Computed values

When wurtzite GaN ((0001) film at -3% biaxial strain) is calculated with LDA (remark: not checked against measurements), the static k value perpendicular to the c-axis at fixed strain is 9.02 and the ε∥(0) for E ∥ c at fixed strain is 10.33.
When wurtzite-type Al₀.₇₅Sc₀.₂₅N with yttrium substituted on 16.7% of the cation sites ((0001) film at -1% biaxial strain, one quasi-random Al28Sc12Y8N48 cell) is calculated with r2SCAN+rVV10 (remark: not checked against measurements), the static k value perpendicular to the c-axis at fixed strain is 10.22 and the ε∥(0) for E ∥ c at fixed strain is 13.70.
We ran LDA on wurtzite-type AlN with B substituting 8.33% of the cations in c-axis-oriented columns (stress-free, Al44B4N48 cell) and found that its static k value perpendicular to the c-axis at fixed strain is 8.34 and its ε∥(0) for E ∥ c at fixed strain is 9.77.
We ran r2SCAN on wurtzite AlN with In on 25% of the cation sites (stress-free, one quasi-random Al36In12N48 cell) and found that its static k value perpendicular to the c-axis at fixed strain is 8.78 and its ε∥(0) for E ∥ c at fixed strain is 10.20.